First-principles data

rev-vdW-DF2 predicts that Ca6SnSe2S6 [Fm-3m] has a formation energy of -1.9 eV/atom. r2SCAN+SOC predicts that Mg2LaPt2 [I4/mmm, tetragonal] has a formation energy of -0.9 eV/atom. PET-OMAD-S (machine-learned potential) predicts that CsVN2 [Fd-3m, cubic] has a formation energy of -0.9 eV/atom. vdW-DF gives BaScAgS2Se [Cmcm, orthorhombic] (remark: doubtful: it includes the strain energy of another functional's geometry) a formation energy of -1.6 eV/atom. GGA-PBEsol gives HfV3N4 [Pmm2] a formation energy of -1.3 eV/atom. PET-OMat-S (machine-learned potential) gives Ni7Al [I4/mmm] a formation energy of -0.2 eV/atom. HSE06 gives HfTi2AlC4 [Pmmm, orthorhombic] (remark: doubtful: it includes the strain energy of another functional's geometry) a formation energy of -0.5 eV/atom. SOGGA gives Cu3Zn2Al [Cmmm, orthorhombic] a formation energy of -0.2 eV/atom. MACE-MPA-0 (machine-learned potential) predicts that MgLa2ZrO6 [C2/m, monoclinic] has a formation energy of -3.4 eV/atom. PET-OMAD-S (machine-learned potential) gives Y3Ru2Au [P4/mmm] a formation energy of -0.5 eV/atom. vdW-DF3-opt1 gives Sn2Pb2S3Se [Cm] (remark: doubtful: it includes the strain energy of another functional's geometry) a formation energy of -0.6 eV/atom. SOGGA predicts that Rb2K2AuICl2 [P2/m, monoclinic] (remark: doubtful: it includes the strain energy of another functional's geometry) has a formation energy of -1.3 eV/atom.